Calculated properties

[r2SCAN] SrAu2Ge2 in I4/mmm: average interband ε_2 from 800 to 2500 nm = 12.0, volume-normalized absorption cross-section of a small spherical particle in water, averaged over λ = 700–1350 nm = 8.7 μm² per μm³, volume-normalized absorption cross-section of a small spherical particle in water, averaged over λ = 400–700 nm = 15.4 μm² per μm³
[r2SCAN] trigonal ScGa3Al2 in P-3m1, no. 164: average interband ε_2 from 800 to 2500 nm = 79.8, volume-normalized absorption cross-section of a small spherical particle in water, averaged over λ = 700–1350 nm = 2.3 μm² per μm³, volume-normalized absorption cross-section of a small spherical particle in water, averaged over λ = 400–700 nm = 7.0 μm² per μm³
[r2SCAN] cubic PtBe in P2_13, no. 198: average interband ε_2 from 800 to 2500 nm = 36.1, volume-normalized absorption cross-section of a small spherical particle in water, averaged over λ = 700–1350 nm = 4.7 μm² per μm³, volume-normalized absorption cross-section of a small spherical particle in water, averaged over λ = 400–700 nm = 15.2 μm² per μm³
[r2SCAN] Li2PtSi in P4/nmm: average interband ε_2 from 800 to 2500 nm = 18.5, volume-normalized absorption cross-section of a small spherical particle in water, averaged over λ = 700–1350 nm = 8.2 μm² per μm³, volume-normalized absorption cross-section of a small spherical particle in water, averaged over λ = 400–700 nm = 25.4 μm² per μm³
[r2SCAN] tetragonal Pd9In2Sn in P4/mmm, no. 123: average interband ε_2 from 800 to 2500 nm = 29.7, volume-normalized absorption cross-section of a small spherical particle in water, averaged over λ = 700–1350 nm = 3.7 μm² per μm³, volume-normalized absorption cross-section of a small spherical particle in water, averaged over λ = 400–700 nm = 15.2 μm² per μm³
[r2SCAN] cubic URe3C in Pm-3m, no. 221: average interband ε_2 from 800 to 2500 nm = 41.7, volume-normalized absorption cross-section of a small spherical particle in water, averaged over λ = 700–1350 nm = 3.0 μm² per μm³, volume-normalized absorption cross-section of a small spherical particle in water, averaged over λ = 400–700 nm = 8.5 μm² per μm³
[r2SCAN] tetragonal Li2Sc2Zr2Pt5 in I4/mmm, no. 139: average interband ε_2 from 800 to 2500 nm = 34.5, volume-normalized absorption cross-section of a small spherical particle in water, averaged over λ = 700–1350 nm = 6.6 μm² per μm³, volume-normalized absorption cross-section of a small spherical particle in water, averaged over λ = 400–700 nm = 23.8 μm² per μm³
[r2SCAN] tetragonal Na2CaRhSi in P4/nmm, no. 129: average interband ε_2 from 800 to 2500 nm = 28.5, volume-normalized absorption cross-section of a small spherical particle in water, averaged over λ = 700–1350 nm = 8.2 μm² per μm³, volume-normalized absorption cross-section of a small spherical particle in water, averaged over λ = 400–700 nm = 50.3 μm² per μm³
[r2SCAN] tetragonal Mg7Mo5Rh8 in P4/mmm, no. 123: average interband ε_2 from 800 to 2500 nm = 51.6, volume-normalized absorption cross-section of a small spherical particle in water, averaged over λ = 700–1350 nm = 3.8 μm² per μm³, volume-normalized absorption cross-section of a small spherical particle in water, averaged over λ = 400–700 nm = 15.1 μm² per μm³
[r2SCAN] cubic LiRhIn2 in Fm-3m, no. 225: average interband ε_2 from 800 to 2500 nm = 9.2, volume-normalized absorption cross-section of a small spherical particle in water, averaged over λ = 700–1350 nm = 8.3 μm² per μm³, volume-normalized absorption cross-section of a small spherical particle in water, averaged over λ = 400–700 nm = 21.3 μm² per μm³
[r2SCAN] tetragonal ordered Ba0.5Sr0.5NbO3 in P4/mmm, no. 123: average interband ε_2 from 800 to 2500 nm = 0.3, volume-normalized absorption cross-section of a small spherical particle in water, averaged over λ = 700–1350 nm = 53.0 μm² per μm³, volume-normalized absorption cross-section of a small spherical particle in water, averaged over λ = 400–700 nm = 10.5 μm² per μm³
[r2SCAN] hexagonal CaNiAs in P-6m2, no. 187: average interband ε_2 from 800 to 2500 nm = 13.3, volume-normalized absorption cross-section of a small spherical particle in water, averaged over λ = 700–1350 nm = 5.4 μm² per μm³, volume-normalized absorption cross-section of a small spherical particle in water, averaged over λ = 400–700 nm = 33.8 μm² per μm³
[r2SCAN] hexagonal Mg2RuGe in P6_3/mmc, no. 194: average interband ε_2 from 800 to 2500 nm = 17.7, volume-normalized absorption cross-section of a small spherical particle in water, averaged over λ = 700–1350 nm = 7.0 μm² per μm³, volume-normalized absorption cross-section of a small spherical particle in water, averaged over λ = 400–700 nm = 21.8 μm² per μm³
[r2SCAN] monoclinic HfTa15O35 in Pm, no. 6: average interband ε_2 from 800 to 2500 nm = 2.1, volume-normalized absorption cross-section of a small spherical particle in water, averaged over λ = 700–1350 nm = 4.5 μm² per μm³, volume-normalized absorption cross-section of a small spherical particle in water, averaged over λ = 400–700 nm = 5.4 μm² per μm³
[r2SCAN] rhombohedral Ti2CO in R-3m, no. 166: average interband ε_2 from 800 to 2500 nm = 5.3, volume-normalized absorption cross-section of a small spherical particle in water, averaged over λ = 700–1350 nm = 4.4 μm² per μm³, volume-normalized absorption cross-section of a small spherical particle in water, averaged over λ = 400–700 nm = 32.7 μm² per μm³
[r2SCAN] monoclinic Nb6C5 in C2/m, no. 12: average interband ε_2 from 800 to 2500 nm = 44.4, volume-normalized absorption cross-section of a small spherical particle in water, averaged over λ = 700–1350 nm = 3.9 μm² per μm³, volume-normalized absorption cross-section of a small spherical particle in water, averaged over λ = 400–700 nm = 14.2 μm² per μm³